Simulation summary

formula & space group & system & functional & result \\
\hline
wurtzite BP & P63mc & -3% biaxial strain in the (0001) plane & LDA & strain energy 33.96 meV per atom; average in-plane normal stress (+ tensile, − compressive) -16.63 GPa \\
orthorhombic BeSiN2 & Pna21 & (001)-plane biaxial strain: -1.6% & r²SCAN & strain energy 8.469 meV per atom; average in-plane normal stress (+ tensile, − compressive) -10.50 GPa \\
K2SnSe3 & P-1 & -1.5% biaxial strain in the (001) plane, other dimensions held & PET-OMAD-S (machine-learned potential) & strain energy 1.620 meV per atom; average in-plane normal stress (+ tensile, − compressive) -0.554 GPa \\
PdO2 & P63mc & (0001)-plane biaxial strain: +1% & PET-OMat-S+D3(BJ) (machine-learned potential) & strain energy 2.423 meV per atom; average in-plane normal stress (+ tensile, − compressive) 3.357 GPa \\
YSc2GaN4 & Cmmm & (001)-plane biaxial strain: -1.6% & PET-OMat-S (machine-learned potential) & strain energy 7.113 meV per atom; average in-plane normal stress (+ tensile, − compressive) -6.024 GPa \\
wurtzite BeO & P63mc & +2% uniaxial strain along [11-20], other dimensions held & Tersoff (force field) & strain energy 4.209 meV per atom; uniaxial tensile stress (negative in compression) 9.009 GPa \\
In2GaAlSb3As & P1 & (001)-plane biaxial strain: +1% & LDA & strain energy 1.426 meV per atom; average in-plane normal stress (+ tensile, − compressive) 0.768 GPa \\
Al2O3 & Cmc21 & (001) plane strained biaxially by +3%, remaining dimensions unchanged & GGA-PBEsol & strain energy 19.30 meV per atom; average in-plane normal stress (+ tensile, − compressive) 7.980 GPa \\
AlBN2 & Pc & [001] axis strained uniaxially by +1% & rev-vdW-DF2 & strain energy 1.374 meV per atom; uniaxial tensile stress (negative in compression) 4.912 GPa \\
ZnMoO4 & P2/c & uniaxially strained by +3% along [001], zero transverse strain & r²SCAN & strain energy 8.304 meV per atom; uniaxial tensile stress (negative in compression) 7.893 GPa \\
InSbSe3 & Cmc21 & [100] axis strained uniaxially by +1.5% & MACE-MPA-0+D3(BJ) (machine-learned potential) & strain energy 0.925 meV per atom; uniaxial tensile stress (negative in compression) 0.731 GPa \\
In2Te5 & I4/m & (001) plane strained biaxially by -4.5%, remaining dimensions unchanged & r²SCAN & strain energy 21.32 meV per atom; average in-plane normal stress (+ tensile, − compressive) -2.543 GPa \\
CoNiCuAl2 & P3m1 & [0001]–[1-100] shear strain: +1.5% & EAM (force field) & strain energy 0.228 meV per atom; σ_shear 0.331 GPa \\
SrClBr & R-3m & (11-20)-plane biaxial strain: -0.5% & GGA-PBEsol & strain energy 0.218 meV per atom; average in-plane normal stress (+ tensile, − compressive) -0.235 GPa \\
t-Se & - & uniaxially strained by +3% along [0001], zero transverse strain & rVV10 & strain energy 6.295 meV per atom; uniaxial tensile stress (negative in compression) 2.482 GPa \\
Ag2B2SeTe3 & C2 & (001) plane strained biaxially by +3%, remaining dimensions unchanged & r²SCAN & strain energy 16.59 meV per atom; average in-plane normal stress (+ tensile, − compressive) 3.683 GPa \\
ZnHgTi2O6 & R3 & [0001] axis strained uniaxially by -1.2% & r²SCAN & strain energy 0.859 meV per atom; uniaxial tensile stress (negative in compression) -2.053 GPa \\
tetradymite-type Bi2Te2Se & R-3m & uniaxially strained by +3% along [1-100], zero transverse strain & r2SCAN+D3(BJ)-ATM & strain energy 6.495 meV per atom; uniaxial tensile stress (negative in compression) 2.060 GPa \\
Cs2SrCdCl6 & Fm-3m & (110)-plane biaxial strain: +1.6% & mBEEF & strain energy 1.913 meV per atom; average in-plane normal stress (+ tensile, − compressive) 0.668 GPa \\
CdGeP2 chalcopyrite & - & (001) plane strained biaxially by +1%, remaining dimensions unchanged & LDA & strain energy 2.136 meV per atom; average in-plane normal stress (+ tensile, − compressive) 1.681 GPa \\
YPdP & P63/mmc & (0001)-plane biaxial strain: +3% & LDA & strain energy 26.23 meV per atom; average in-plane normal stress (+ tensile, − compressive) 7.840 GPa \\
HfSi5C6 & R3 & +1.5% biaxial strain in the (0001) plane & GFN1-xTB (tight binding) & strain energy 6.320 meV per atom; average in-plane normal stress (+ tensile, − compressive) 5.498 GPa \\
Nb2MoO8 & P1 & (001)-plane biaxial strain: +2.4% & SevenNet-l3i5 (machine-learned potential) & strain energy 8.363 meV per atom; average in-plane normal stress (+ tensile, − compressive) 3.513 GPa \\
CaMg2Ag2 & I4/mmm & +2% biaxial strain in the (100) plane & PET-OMat-S (machine-learned potential) & strain energy 0.606 meV per atom; average in-plane normal stress (+ tensile, − compressive) 0.172 GPa \\